First-principles data

According to LAK on r2SCAN geometries, a Zn atom (bonded to 4 O at 1.95 to 2.00 Å) in reduced-density amorphous InGaZnO₄ (ρ = 4.75 g cm⁻³) (sample 5, generated by quenching, no defect introduced) (remark: such values missed their lab check; a learned potential made the glass) has a ⁶⁷Zn quadrupolar coupling constant C_Q of 19.2 MHz.